Calculated properties

K2CrHCl4 [P4/mmm]; r2SCAN+U; highest magnetic moment on any atom: 2.42 μB; μ_0M_s: 0.00 T; min(E_non-FM) − EFM: -26 meV per magnetic atom
ZrNiCu2Be2 [Cmmm]; r2SCAN; net magnetic moment μ: 0.07 μB/atom